DFT results

Fe₆ZnInN₂ (R-3m) / r²SCAN / formation energy 0.0 eV/atom
FeIr (P4/nmm) / r²SCAN / formation energy -0.1 eV/atom
Li₂MnS₂ (Ibam) / r²SCAN / formation energy -1.3 eV/atom
W2Ni3As (P63/mmc) / r²SCAN / formation energy -0.1 eV/atom
Lu₂CTe (R-3m) / r²SCAN / formation energy -1.0 eV/atom
ThCoAl₂Si (I4mm) / r²SCAN / formation energy -0.6 eV/atom
Rb₃As₇ (P-1) / r2SCAN+rVV10 / formation energy -0.4 eV/atom
Li7NbO6 (P1) / r²SCAN / formation energy -2.3 eV/atom